[optPBE-vdW] ordered W0.75Mo0.25S0.5Te1.5 (Pmm2), S_Mo^{0}, 48-atom supercell, elemental reference states (remark: doubtful: it includes the strain energy of another functional's geometry): E_f = 3.97 eV
[LDA] In6TeS2Se3 (Cm), V_In^{0} (site 2 of 6), 36-atom supercell, elemental reference states (remark: doubtful: it includes the strain energy of another functional's geometry): E_f = 2.52 eV
[r2SCAN] LaGaSe2 (C2), V_Ga^{0}, 32-atom supercell, elemental reference states: E_f = 0.58 eV
[PBEsol] Hf5Al2N3 (R-3m), V_N^{0} (site 1 of 2), 40-atom supercell, elemental reference states: E_f = 4.75 eV
[PBEsol+D3] MgCu2SnSe4 (I-42m), neutral Sn vacancy, 32-atom cell, from the pure elements (remark: doubtful: it includes the strain energy of another functional's geometry): E_f = 3.73 eV
[PBEsol] Ta4Cr9 (R-3m), V_Ta^{0} (16-fold site), 52-atom simulation cell, Cr-rich chemical potentials: E_f = 4.88 eV
[vdW-DF-C09] In3Al3As5Sb (P3m1), V_Al^{0} (next to 1 As and 3 Sb), 36-atom supercell, elemental reference states (remark: doubtful: it includes the strain energy of another functional's geometry): E_f = 2.19 eV
[HSE06] Ge5Si4C (Cm), V_Si^{0} (site 3 of 4), 30-atom supercell, elemental reference states (remark: doubtful: it includes the strain energy of another functional's geometry): E_f = 1.31 eV
[SevenNet-0 (machine-learned potential)] In4Ga2P5As (Pm), V_P^{0} (site 5 of 5), 24-atom supercell, elemental reference states: E_f = 1.51 eV
[mBEEF] PtNi4CuAl6 (P4mm), Al_Ni^{0} (site 1 of 4), 24-atom supercell, elemental reference states (remark: doubtful: it includes the strain energy of another functional's geometry): E_f = 2.14 eV
[SevenNet-0 (machine-learned potential)] Sc6RhTe2 (P31m), Rh_Sc^{0} (14-fold site), 27-atom supercell, elemental reference states: E_f = -0.46 eV
[SevenNet-l3i5 (machine-learned potential)] Mn3Fe3Pt2Ni4 (P2/m), Pt_Mn^{0} (next to 4 Mn, 6 Ni and 2 Pt), 36-atom supercell, elemental reference states (remark: doubtful: it relaxed to a cell whose proportions differ from the given one's by over 8%): E_f = -0.84 eV